Computed values

Within DFT-r2SCAN, BaCeF6 (R-3) is found to have an average volume per atom of 15.3 A^3/atom.